Relaxed structures from a DFT study of an N dangling bond (backed by three Ga) near the interface of Si3N4 on GaN(1-100)

They can include metastable forms and reference structures, such as a clean host or a free molecule. Learned potentials proposed many of the starting structures, and made any amorphous part.

A periodic cell (Ga80H17N150Si50, charge -1), relaxed in HSE06:
297
Lattice="12.7344 0 0 0 10.3688 0 -0.7444 -0.0573 24.4299" pbc="T T T"
Ga 4.695 2.409 0.457
Ga 10.931 2.43 0.533
Ga 7.786 2.552 0.453
N 4.556 4.463 0.526
N 1.425 9.607 0.618
Ga 1.466 2.523 0.665
N 10.829 4.454 0.749
N 1.293 4.573 0.697
N 7.692 4.59 0.697
N 10.847 9.687 0.694
Ga 1.278 7.687 0.913
Ga 4.564 7.747 0.931
Ga 10.824 7.727 0.928
N 4.73 9.685 0.853
Ga 7.718 7.794 0.958
N 7.769 9.653 0.967
N 9.342 1.945 1.549
Ga 12.528 10.329 1.515
N 3.093 1.927 1.601
N 12.543 1.917 1.557
N 6.248 1.985 1.581
Ga 2.957 5.133 1.571
Ga 3.043 10.333 1.634
Ga 6.282 0.02 1.745
Ga 6.114 5.127 1.68
Ga 9.271 5.136 1.734
Ga 12.438 5.144 1.689
Ga 9.29 10.35 1.702
N 2.913 7.083 1.752
N 6.101 7.052 1.834
N 12.415 7.101 1.845
N 9.286 7.062 1.874
Ga 9.338 2.544 3.434
Ga 12.52 2.538 3.432
Ga 3.024 2.557 3.443
Ga 6.181 2.557 3.443
N 2.97 4.512 3.441
N 12.531 9.717 3.425
N 6.129 4.501 3.51
N 9.306 4.488 3.548
N 12.492 4.491 3.512
N 2.974 9.697 3.475
Ga 2.941 7.733 3.565
Ga 6.133 7.759 3.603
Ga 9.309 7.758 3.63
Ga 12.475 7.758 3.615
N 6.149 9.714 3.597
N 9.374 9.713 3.573
N 1.399 1.932 4.371
N 4.588 1.932 4.414
N 7.761 1.926 4.41
N 10.941 1.927 4.396
Ga 1.371 5.139 4.397
Ga 4.54 5.154 4.422
Ga 1.377 10.346 4.375
Ga 4.554 10.347 4.436
Ga 7.762 10.339 4.448
Ga 10.964 10.345 4.421
Ga 10.906 5.14 4.453
Ga 7.717 5.151 4.452
N 1.353 7.098 4.481
N 4.524 7.105 4.494
N 7.713 7.101 4.525
N 10.902 7.094 4.533
Ga 1.387 2.558 6.231
N 1.376 9.702 6.231
Ga 4.573 2.57 6.255
Ga 7.75 2.561 6.257
Ga 10.935 2.552 6.252
N 1.381 4.512 6.254
N 4.552 4.521 6.272
N 7.724 4.511 6.291
N 10.913 4.503 6.296
Ga 1.364 7.741 6.298
Ga 7.722 7.749 6.33
Ga 10.907 7.739 6.337
Ga 4.542 7.753 6.31
N 4.54 9.709 6.276
N 7.752 9.703 6.285
N 10.958 9.697 6.272
Ga 6.15 -0.017 7.157
N -0.196 1.919 7.19
N 2.973 1.935 7.187
N 6.157 1.94 7.209
N 9.346 1.922 7.194
Ga -0.215 5.134 7.19
Ga 9.312 5.14 7.218
Ga 2.966 5.154 7.198
Ga 6.139 5.159 7.215
N 2.95 7.108 7.223
N 6.127 7.113 7.244
N 9.307 7.094 7.246
N 12.511 7.091 7.221
Ga -0.192 10.332 7.187
Ga 2.95 10.347 7.175
Ga 9.354 10.335 7.165
Ga -0.191 2.534 9.046
Ga 2.982 2.583 9.03
Ga 9.346 2.551 9.043
N -0.209 4.487 9.033
Ga -0.241 7.724 9.04
Ga 2.953 7.755 9.042
N -0.18 9.681 9.029
N 2.959 9.712 9.013
N 6.152 9.725 8.976
N 9.346 9.68 8.984
Ga 6.163 2.591 9.059
N 2.984 4.532 9.052
N 6.145 4.535 9.06
N 9.295 4.5 9.064
Ga 9.286 7.725 9.072
Ga 6.133 7.768 9.069
Ga 4.567 0.032 9.867
Ga 7.757 -0.019 9.868
Ga 10.912 5.094 9.946
N 10.892 7.048 9.941
N 1.352 7.093 9.949
Ga 10.935 10.288 9.907
N 1.419 1.909 9.994
N 7.762 1.945 9.995
N 10.949 1.876 9.97
N 4.554 1.992 10.008
Ga 1.378 5.132 9.959
Ga 4.577 5.175 10.011
Ga 7.71 5.154 10.039
N 4.534 7.128 9.983
N 7.694 7.106 10.038
Ga 1.398 10.322 9.992
N 7.76 9.684 11.637
N 4.615 9.78 11.642
N 10.948 9.586 11.691
Ga 1.46 2.524 11.836
Ga 10.975 2.458 11.825
N 10.902 4.4 11.753
N 1.407 4.469 11.785
Ga 10.834 7.643 11.762
Ga 1.297 7.734 11.753
Ga 4.487 7.823 11.782
Ga 7.798 2.595 11.855
Ga 4.566 2.67 11.87
N 7.658 4.548 11.905
N 4.61 4.618 11.881
Ga 7.653 7.761 11.892
N 1.434 9.692 11.857
Ga 6.227 0.045 12.542
N 6.174 1.966 12.646
N -0.3 6.961 12.635
Ga 9.359 10.145 12.62
Ga -0.235 4.96 12.709
N 2.856 7.1 12.704
Ga -0.228 10.247 12.748
N 9.383 1.736 12.788
N -0.095 1.853 12.753
Ga 9.332 4.958 12.787
Ga 2.945 5.165 12.762
N 9.271 6.941 12.765
Ga 3.138 10.333 12.765
N 6.002 7.371 12.933
N 3.035 1.929 12.982
Ga 6.12 5.3 13.043
H 6.167 2.143 13.65
N 3.845 9.163 14.135
H 11.972 9.879 14.141
Si 2.674 7.979 14.229
N 8.964 9.195 14.204
Si -0.295 7.418 14.302
N 9.301 3.882 14.37
N -0.308 4.047 14.353
N 3.172 4.348 14.414
Si 9.277 7.539 14.443
Si 5.457 8.551 14.352
N 6.374 9.967 14.368
Si 9.582 2.192 14.508
Si -0.103 2.387 14.46
N 1.06 8.447 14.614
Si 2.91 2.667 14.653
N 6.017 5.001 14.991
N 10.882 7.506 14.961
N 11.168 1.779 15.118
Si 7.88 10.039 15.185
N 1.4 2.149 15.398
N 0.288 6.29 15.428
Si 4.475 4.427 15.53
N 8.419 6.319 15.487
H 11.174 0.865 15.552
N 8.588 1.227 15.623
N 2.878 7.152 15.692
N 4.265 2.66 15.812
N 5.573 7.577 15.751
Si 9.177 4.681 15.855
Si -0.364 4.826 15.854
H 10.938 7.281 15.946
Si 6.757 6.309 16.039
Si 1.276 7.451 16.099
H 7.323 3.521 16.469
N 10.773 4.856 16.513
N 7.694 9.041 16.542
Si 4.196 7.12 16.697
H 6.72 8.791 16.676
N 2.219 0.112 16.907
N 8.255 3.555 16.877
N 4.264 5.377 16.987
Si 1.613 1.758 17.147
H 1.571 4.868 17.126
N 0.634 4.498 17.237
Si 8.651 1.878 17.296
Si 4.414 2.247 17.478
N 0.789 8.026 17.571
H 9.899 9.776 17.592
N 6.605 6.263 17.892
Si 1.033 9.724 17.869
N 12.038 9.948 17.947
N 4.775 0.607 18.028
Si 8.522 9.465 17.953
N 2.839 2.526 18.144
Si 10.858 5.339 18.126
N 3.838 8.104 18.078
Si 3.426 9.847 18.109
N 5.619 3.295 18.234
N 7.729 0.667 18.292
N 0.232 1.997 18.275
N 10.096 2.112 18.279
Si 5.371 5.095 18.254
N 10.903 7.033 18.307
Si 12.077 8.214 18.476
Si 11.494 1.045 18.718
Si 0.365 3.697 18.731
H 2.348 6.19 18.855
Si 6.202 0.282 19.028
N 9.331 5.13 18.972
N 8.454 8.071 18.958
N 11.569 4.217 19.238
N 2.086 9.849 19.244
Si 6.85 7.515 19.294
Si 9.956 3.517 19.416
Si 9.532 6.839 19.393
Si 3.424 7.005 19.417
N 6.03 9.013 19.404
N 4.772 5.862 19.71
Si 5.796 2.773 19.906
Si 2.754 2.894 19.868
N 1.563 4.175 19.915
H 7.504 4.364 19.899
N -0.149 8.372 20.081
H 5.418 8.964 20.216
N 11.04 0.456 20.363
N 6.02 1.181 20.503
N 4.313 3.277 20.49
Si 1.48 8.931 20.528
N 6.952 3.849 20.587
N 2.809 7.827 20.812
N 9.443 2.829 20.932
N 2.121 1.822 21.015
H 12.058 3.362 20.973
N 9.981 6.887 21.005
N 6.882 7.242 21.016
Si 4.784 4.802 21.116
H 10.687 6.18 21.218
Si 11.864 9.506 21.176
H 6.974 6.283 21.308
H 2.805 1.203 21.428
N -0.643 2.527 21.544
Si 1.745 4.981 21.471
Si 10.609 1.704 21.562
N 0.686 9.781 21.811
Si 8.013 3.235 21.885
N 3.348 5.207 21.876
Si 0.947 2.32 22.154
Si 5.892 0.99 22.309
N 1.157 6.387 22.361
Si 9.771 7.828 22.383
H 11.558 3.902 22.486
Si 2.614 7.452 22.507
Si 6.928 8.287 22.481
N 10.967 9.06 22.533
N 8.515 9.029 22.625
N 5.7 9.576 22.608
N 1.198 3.919 22.659
N 5.576 4.853 22.685
N 7.111 2.104 22.899
N 8.443 4.603 22.857
N 11.446 4.848 22.862
N 2.681 9.179 23.102
N 10.127 1.315 23.195
N 4.427 1.249 23.301
Si 0.323 5.198 23.432
Si 4.069 5.29 23.433
Si 9.807 10.013 23.395
Si 1.214 10.076 23.388
Si 6.99 5.337 23.535
Si 4.193 9.911 23.53
N 1.017 1.387 23.563
Si 9.945 5.157 23.582
N 9.891 6.819 23.727
N 3.73 6.918 23.681
N 6.89 7.027 23.657
H 0.002 6.801 24.091

A periodic cell (Ga80H17N150Si50, charge +1), relaxed in HSE06:
297
Lattice="12.7344 0 0 0 10.3688 0 -0.7444 -0.0573 24.4299" pbc="T T T"
Ga 4.688 2.35 0.49
Ga 7.776 2.545 0.463
Ga 10.93 2.486 0.591
N 4.523 4.386 0.575
N 1.241 4.53 0.557
Ga 1.483 2.46 0.688
N 10.796 4.495 0.742
N 7.647 4.59 0.684
N 10.845 9.714 0.699
N 4.708 9.646 0.817
N 1.415 9.651 0.764
Ga 1.306 7.701 0.894
Ga 4.53 7.694 0.897
Ga 10.815 7.742 0.924
N 7.764 9.655 0.934
Ga 7.697 7.796 0.953
N 3.098 1.918 1.645
N 12.549 1.937 1.563
N 6.245 1.953 1.579
N 9.335 1.956 1.551
Ga 2.925 5.121 1.565
Ga 12.497 10.349 1.589
Ga 6.09 5.11 1.706
Ga 12.41 5.149 1.676
Ga 9.226 5.15 1.746
Ga 3.066 10.334 1.716
Ga 6.27 10.357 1.737
Ga 9.268 10.356 1.713
N 6.077 7.039 1.811
N 2.903 7.058 1.768
N 12.438 7.094 1.78
N 9.274 7.074 1.857
N 2.936 4.506 3.424
N 12.513 9.71 3.446
Ga 6.17 2.541 3.455
Ga 9.324 2.545 3.452
Ga 12.521 2.546 3.458
Ga 3.016 2.556 3.483
N 6.112 4.487 3.517
N 9.287 4.49 3.542
N 12.486 4.499 3.483
N 2.975 9.68 3.514
Ga 2.937 7.716 3.583
Ga 6.113 7.747 3.598
Ga 12.477 7.746 3.59
Ga 9.295 7.759 3.63
N 6.135 9.703 3.583
N 9.36 9.714 3.567
N 1.389 1.924 4.383
N 4.583 1.923 4.427
N 7.75 1.919 4.412
N 10.933 1.929 4.393
Ga 1.355 5.141 4.409
Ga 4.522 5.144 4.429
Ga 1.367 10.337 4.403
Ga 10.944 10.343 4.439
Ga 7.699 5.147 4.467
Ga 10.891 5.142 4.451
N 1.338 7.095 4.479
N 4.518 7.092 4.5
N 7.698 7.097 4.514
N 10.9 7.095 4.507
Ga 4.556 10.338 4.465
Ga 7.745 10.332 4.454
N 1.365 9.698 6.243
Ga 1.376 2.555 6.25
Ga 4.566 2.565 6.274
Ga 7.739 2.558 6.267
Ga 10.925 2.552 6.261
N 1.367 4.509 6.253
N 4.537 4.516 6.272
N 7.712 4.508 6.294
N 10.903 4.504 6.286
Ga 1.351 7.739 6.307
Ga 4.534 7.745 6.323
Ga 7.709 7.745 6.332
Ga 10.899 7.736 6.33
N 4.535 9.701 6.29
N 7.739 9.699 6.283
N 10.944 9.695 6.276
N -0.209 1.918 7.194
N 2.964 1.931 7.193
N 6.15 1.937 7.217
N 9.336 1.921 7.195
Ga 9.302 5.14 7.222
Ga 12.506 5.135 7.196
Ga 2.954 5.153 7.206
Ga 6.127 5.156 7.224
N 2.938 7.106 7.227
N 9.299 7.093 7.239
N 12.497 7.09 7.222
Ga -0.206 10.33 7.198
Ga 2.943 10.343 7.189
Ga 6.143 10.348 7.173
Ga 9.339 10.332 7.172
N 6.119 7.109 7.25
Ga 2.974 2.584 9.037
Ga 9.335 2.553 9.048
N -0.22 4.49 9.035
Ga -0.254 7.726 9.047
N -0.191 9.683 9.035
N 2.951 9.712 9.022
N 6.143 9.724 8.987
N 9.333 9.682 8.987
Ga -0.202 2.538 9.051
Ga 6.157 2.592 9.068
N 2.974 4.533 9.056
N 6.135 4.536 9.067
N 9.285 4.503 9.066
Ga 9.276 7.726 9.074
Ga 2.943 7.756 9.051
Ga 6.123 7.768 9.08
Ga 4.559 0.031 9.878
Ga 7.747 -0.017 9.878
Ga 10.9 5.1 9.949
N 10.88 7.053 9.949
Ga 10.923 10.293 9.908
N 1.409 1.912 9.995
N 7.755 1.948 10.003
N 10.938 1.881 9.973
N 4.547 1.992 10.011
Ga 1.369 5.137 9.961
Ga 4.567 5.179 10.018
Ga 7.701 5.158 10.045
N 1.341 7.097 9.957
N 4.523 7.131 9.996
N 7.686 7.109 10.047
Ga 1.389 10.325 9.997
N 7.749 9.691 11.649
N 10.935 9.597 11.693
N 4.606 9.781 11.655
Ga 1.452 2.535 11.83
Ga 10.965 2.471 11.823
N 10.893 4.414 11.76
N 1.399 4.48 11.79
Ga 1.29 7.743 11.759
Ga 10.821 7.654 11.77
Ga 4.476 7.827 11.796
Ga 7.788 2.602 11.86
Ga 4.566 2.678 11.865
N 4.602 4.627 11.892
N 7.651 4.556 11.918
Ga 7.642 7.769 11.902
N 1.426 9.7 11.866
Ga 6.215 0.051 12.552
Ga 9.349 10.16 12.621
N 6.167 1.972 12.652
Ga -0.242 4.983 12.702
N -0.31 6.985 12.656
N 2.84 7.114 12.732
Ga -0.24 10.257 12.739
N 9.377 1.754 12.799
N -0.103 1.862 12.751
Ga 9.324 4.972 12.795
Ga 2.936 5.178 12.768
N 9.258 6.953 12.788
Ga 3.13 10.337 12.77
N 3.033 1.939 12.969
Ga 6.113 5.311 13.047
N 5.99 7.379 12.957
H 6.154 2.154 13.655
H 11.958 9.875 14.133
N 3.836 9.177 14.162
N 8.963 9.22 14.214
N -0.3 4.062 14.348
Si -0.312 7.461 14.318
Si 2.66 7.997 14.255
Si -0.105 2.398 14.445
N 9.309 3.906 14.392
N 3.164 4.363 14.428
Si 5.447 8.56 14.372
N 6.364 9.978 14.383
Si 9.583 2.215 14.51
Si 9.264 7.562 14.459
Si 2.927 2.673 14.621
N 1.049 8.481 14.657
N 6.011 5.019 15.011
N 10.865 7.532 14.987
N 11.172 1.798 15.129
Si 7.873 10.061 15.184
N 1.416 2.138 15.369
H 11.175 0.85 15.486
Si 4.474 4.433 15.533
N 0.264 6.33 15.451
N 8.412 6.337 15.534
N 8.588 1.251 15.634
N 2.86 7.174 15.731
N 4.296 2.654 15.771
Si -0.369 4.852 15.83
N 5.564 7.592 15.794
Si 9.18 4.704 15.875
H 10.93 7.277 15.963
Si 6.74 6.31 16.057
Si 1.257 7.478 16.128
N 10.786 4.872 16.539
N 7.693 9.063 16.543
H 7.322 3.577 16.576
Si 4.183 7.117 16.724
H 6.723 8.792 16.674
N 2.228 0.079 16.917
N 8.279 3.583 16.924
H 1.61 4.863 17.04
N 4.248 5.372 17.012
Si 1.653 1.732 17.075
N 0.669 4.513 17.181
Si 8.656 1.898 17.293
Si 4.471 2.224 17.421
N 0.793 8.04 17.634
H 9.922 9.787 17.588
Si 8.539 9.476 17.933
Si 1.046 9.734 17.899
N 4.808 0.586 18.005
N 6.568 6.259 17.96
N 12.048 9.965 18.046
N 2.882 2.486 18.07
Si 10.904 5.351 18.146
N 3.817 8.085 18.133
Si 3.455 9.835 18.112
N 0.271 1.994 18.221
N 5.652 3.291 18.196
N 7.759 0.68 18.303
N 10.104 2.129 18.306
Si 5.328 5.089 18.298
N 10.971 7.036 18.379
Si 0.404 3.689 18.628
Si 12.103 8.241 18.554
Si 11.524 1.119 18.696
H 2.26 6.183 18.829
N 8.483 8.071 18.932
Si 6.228 0.269 19.017
N 9.388 5.149 19.017
N 11.636 4.199 19.249
Si 6.887 7.516 19.28
N 2.122 9.863 19.273
Si 9.996 3.538 19.429
Si 9.562 6.86 19.408
Si 3.335 6.97 19.428
N 6.056 9.004 19.398
Si 2.848 2.82 19.767
N 1.61 4.05 19.825
N 4.638 5.812 19.785
Si 5.886 2.763 19.861
H 7.579 4.384 19.901
N -0.138 8.483 20.194
H 5.473 8.963 20.23
N 4.38 3.231 20.408
N 11.249 0.752 20.466
N 6.052 1.167 20.493
N 7.062 3.783 20.541
H -0.185 2.863 20.648
Si 1.516 8.985 20.558
N 2.663 7.718 20.873
N 2.451 1.706 20.99
N 9.571 2.944 21.017
H 11.081 6.701 21.041
N 10.117 7.019 20.985
N 6.963 7.223 21.001
Si 4.623 4.718 21.152
Si 11.877 9.671 21.209
H 6.808 6.274 21.298
Si 1.618 4.706 21.404
H 3.28 1.547 21.575
N -0.2 2.594 21.632
Si 10.726 1.908 21.705
H 11.189 4.728 21.805
N 0.74 10.079 21.826
Si 8.029 3.241 21.895
Si 1.146 1.487 21.982
N 3.163 4.759 22.02
Si 5.904 0.967 22.287
N 0.649 3.563 22.301
N 1.02 6.059 22.342
Si 9.804 7.891 22.385
Si 6.949 8.286 22.468
N 11.008 9.152 22.542
Si 2.43 7.311 22.564
N 8.539 9.077 22.62
N 5.685 9.546 22.576
N 5.488 4.856 22.664
N 11.22 4.65 22.815
N 7.126 2.088 22.893
N 8.354 4.639 22.855
N 2.6 9.052 23.131
N 4.402 1.211 23.26
N 10.238 1.392 23.256
Si 0.107 4.884 23.313
Si 9.829 10.078 23.421
Si 3.974 5.143 23.476
Si 6.902 5.346 23.525
Si 4.168 9.863 23.499
N 1.223 1.313 23.637
Si 9.819 5.185 23.589
N 6.851 7.037 23.642
Si 1.223 9.975 23.585
N 3.573 6.76 23.67
N 9.905 6.854 23.703
H 0.396 7.374 23.813
